With HSE06 (relaxed in HSE06), we obtain for an O vacancy in amorphous InGaZnO4 (cooled at 270 K/ps) (168-atom sample no. 3) (remark: a learned potential made the glass; not checked against measurements; the RPA puts such levels lower in energy) a depth of the thermodynamic transition level ε(+2/0) below the CBM, using the most stable site for each charge of 0.18 eV.

Calculations on the F-for-O substitution in amorphous Ga-Zn oxide with 2 Ga to every 1 Zn (at an O site originally bonded to Ga at 1.82 Å, Ga at 1.84 Å, Zn at 1.95 Å) with HSE06 (relaxed in HSE06) (remark: a learned potential made the glass; not checked against measurements; one site in one model; includes a lasting rearrangement of the glass) yield a (+/−) defect level below the bottom of the conduction band of -0.35 eV.

With hybrid DFT (HSE06), we obtain for one F atom replacing one O atom in amorphous In-Ga-Zn oxide (In:Ga:Zn atomic ratio 2:1:3) (at an O site originally bonded to Zn at 1.89 Å, In at 2.05 Å, In at 2.12 Å) (remark: a learned potential made the glass; not checked against measurements; one site in one model; includes a lasting rearrangement of the glass) a (+/−) defect level below the bottom of the conduction band of -1.02 eV.

With DD-PBE0, we obtain for O-site vacancy in 1:3 In:Zn amorphous oxide (cation atomic ratio) (153-atom sample no. 3) (remark: a learned potential made the glass; not checked against measurements) a depth of the thermodynamic transition level ε(+2/0) below the CBM, using the most stable site for each charge of -0.17 eV.

Calculations on the O-site N dopant in a-Ga2O3 (at an O site originally bonded to Ga at 1.82 Å, Ga at 1.84 Å, Ga at 1.89 Å) with DD-PBE0 (remark: a learned potential made the glass; not checked against measurements, and a related check on crystals missed; one site in one model) yield a (+/−) defect level below the bottom of the conduction band of 1.75 eV and a (+/−) defect level above the top of the valence band of 2.99 eV.

Calculations on interstitial hydrogen in amorphous indium gallium zinc oxide (In:Ga:Zn = 1:3:6) (154-atom sample no. 8) with hybrid DFT (HSE06) (remark: a learned potential made the glass; not checked against measurements; the RPA puts such levels lower in energy) yield an energy below the CB edge at which the formation energies of the most stable +1 site and the most stable -1 site cross (hydride only for charge -1) of -0.65 eV and a depth of the thermodynamic transition level ε(+1/-1) below the CBM, using the most stable site for each charge of -0.53 eV.

Calculations on a peroxide defect formed by hole self-trapping (charge state +2) in a-In2O3 (on atoms within a few Å of an O site at the top of the valence band, originally bonded to In at 2.06 Å, In at 2.12 Å, In at 2.35 Å) with DFT (r2SCAN) (remark: a learned potential made the glass; not checked against measurements, and a related check on crystals missed; one site in one model) yield a (2+/0) defect level below the bottom of the conduction band of 0.70 eV and a (2+/0) defect level above the top of the valence band of 0.39 eV.

Calculations on interstitial O in amorphous In-Ga-Zn oxide (In:Ga:Zn = 2:3:1) (at a site where it rests at charge 0 as a peroxide ion, with O bonded to Ga at 1.93 Å, In at 2.18 Å, In at 2.41 Å, and O bonded to Ga at 2.04 Å, Ga at 2.25 Å) with DD-PBE0 (remark: a learned potential made the glass; not checked against measurements, and a related check on crystals missed; one site in one model) yield a (0/2−) defect level below the bottom of the conduction band of 1.62 eV and a (0/2−) defect level above the top of the valence band of 2.12 eV.